Simulation summary

formula & case & method & remark & result \\
\hline
(0001)-oriented wurtzite Al$_{0.67}$Sc$_{0.33}$N between shorted (110)-oriented molybdenum electrodes & 8 cation planes thick, ordered alloy with zigzag chains of the rarer cation, bcc Mo strained to fit the film, abrupt single-domain model, with Nb in place of the metal of the electrode's first plane at its top interface, polarized toward the top interface & LDA on r2SCAN+rVV10 geometries & not checked against measurements & out-of-plane electric field E$_z$ inside the film (negative if antiparallel to P) 1.5 MV/cm \\
Al at the Σ = 9 (114)[1-10] symmetric tilt grain boundary in fcc Ir & substitutional at Ir site, 3.19 solute atoms/nm² & PBEsol + Landauer transport & the same calculation in r2SCAN missed its lab check on pure metals' clean boundaries; a lower structure may exist; may not be converged & impurity-induced excess boundary resistance (resistance × area) 0.097 fΩ m²; resistance-area product 0.639 fΩ m²; 1 − T̄ (T̄ = mean electron transmission probability) 56.9 %; Landauer conductance per unit area 0.8898 ×10¹⁵ S/m² \\